First-principles data

| Formula | Case | Method | Remark | Result |
|---|---|---|---|---|
| gas-phase dissociation BMe2(OCH2CF3) → BMe(OCH2CF3) + CH3 | - | PBE0-D3(BJ)//ωB97X-D3(BJ) | not checked against measurements | BDE at 0 K 4.30 eV |
| free-standing (111) slab of polar orthorhombic (Pca21) ZrO2 with 5 cation layers | c as the polar axis, uptake of 1 HCl per surface in a 46 Å² cell | r²SCAN+rVV10 | not checked against measurements; it may have no barrier to the lower form; only metastable | interlayer separation Δz between cation planes 1 and 2 (plane 1 at the positive polar surface) 3.015 angstrom; interlayer separation Δz between cation planes 2 and 3 (plane 1 at the positive polar surface) 2.995 angstrom; interlayer separation Δz between cation planes 3 and 4 (plane 1 at the positive polar surface) 2.995 angstrom; interlayer separation Δz between cation planes 4 and 5 (plane 1 at the positive polar surface) 2.978 angstrom |